Calculated properties

Formula & Space group & Functional & Single-crystal elastic constant C11 [GPa] & Single-crystal elastic constant C12 [GPa] & Single-crystal elastic constant C13 [GPa] & Single-crystal elastic constant C33 [GPa] & Single-crystal elastic constant C44 [GPa] & Single-crystal elastic constant C66 [GPa] \\
\hline
Mn$_{6}$FePt & P4/mmm & r²SCAN & 153 & 109 & 71.8 & 178 & 102 & 112 \\